DFT results

TM gives ordered SrS0.25Se0.75 (Cmmm) a volume of 29.6 Å³/atom.

PBEsol predicts that Ni3FeMn2 (P4/mmm) has a volume of 10.6 Å³/atom.